Computed values

compound  space group  system  theory  remark  result
Nb₆Mo₅Pt  No. 71  -  HSE  -  near-Fermi-level density of states (DOS, window half-width ≈ 0.4 eV) 0.437 states/eV per atom
VB₃  No. 12  -  revTPSS  -  near-Fermi-level density of states (DOS, window half-width ≈ 0.4 eV) 0.185 states/eV per atom
purple plague (AuAl₂)  No. 225  rhenium incorporated on the gold sublattice (Re_Au), 1 in every 16 substituted  r²SCAN  doubtful  near-Fermi-level density of states (DOS, window half-width ≈ 0.4 eV) 0.362 states/eV per atom
La4Zn8In3Ga  Fmm2  -  r²SCAN  -  near-Fermi-level density of states (DOS, window half-width ≈ 0.4 eV) 0.409 states/eV per atom; mixing energy relative to LaZn₂In and LaZn₂Ga in the Pmma structure 7.825 meV atom⁻¹
CaNi₄Ge₆  No. 121  -  BLYP  -  near-Fermi-level density of states (DOS, window half-width ≈ 0.4 eV) 0.450 states/eV per atom
GeSiC  No. 164  -  MN12-L  -  near-Fermi-level density of states (DOS, window half-width ≈ 0.4 eV) 0.085 states/eV per atom
Hf₆C  No. 162  -  r2SCAN+SOC  -  near-Fermi-level density of states (DOS, window half-width ≈ 0.4 eV) 0.709 states/eV per atom
HfTa₅N₆  No. 164  niobium incorporated on the hafnium sublattice (Nb_Hf), 1 in every 4 substituted  r2SCAN+SOC  -  near-Fermi-level density of states (DOS, window half-width ≈ 0.4 eV) 0.264 states/eV per atom
Cu3Au-type TiPt₃  -  -  optB88-vdW  -  near-Fermi-level density of states (DOS, window half-width ≈ 0.4 eV) 0.801 states/eV per atom
NiAs-type aluminum phosphide  -  silicon incorporated on the phosphorus sublattice (Si_P), 1 in every 24 substituted  optB86b-vdW  -  near-Fermi-level density of states (DOS, window half-width ≈ 0.4 eV) 0.211 states/eV per atom
Fe₂Ni₇  No. 189  -  GGA-PBEsol  -  near-Fermi-level density of states (DOS, window half-width ≈ 0.4 eV) 1.078 states/eV per atom; spin polarization around the Fermi energy -48.51 %; maximum spin magnetic moment on a single atom 2.661 Bohr magnetons
Co₄InSe₈  No. 216  neutral cobalt-site vacancy (V_Co), 26-atom supercell  r²SCAN  -  near-Fermi-level density of states (DOS, window half-width ≈ 0.4 eV) 0.578 states/eV per atom
HfZr₂S₃Te₃  No. 1  phosphorus incorporated on the sulfur sublattice (P_S) (next to 2 Hf and 1 Zr), 1 in every 12 substituted  r2SCAN+D3(BJ)  -  near-Fermi-level density of states (DOS, window half-width ≈ 0.4 eV) 0.160 states/eV per atom
L12 TiRh₃  -  -  r2SCAN+SOC  -  near-Fermi-level density of states (DOS, window half-width ≈ 0.4 eV) 0.857 states/eV per atom
Ba₂RhNi  No. 160  neutral nickel-site vacancy (V_Ni), 28-atom supercell  r²SCAN  -  near-Fermi-level density of states (DOS, window half-width ≈ 0.4 eV) 0.838 states/eV per atom; spin polarization around the Fermi energy -6.38 %; total spin magnetic moment of the cell 5.001 Bohr magnetons; maximum spin magnetic moment on a single atom 0.158 Bohr magnetons
AgCu₂SbSe₄  No. 121  silicon incorporated on the antimony sublattice (Si_Sb), 1 in every 4 substituted  BEEF-vdW  -  near-Fermi-level density of states (DOS, window half-width ≈ 0.4 eV) 0.383 states/eV per atom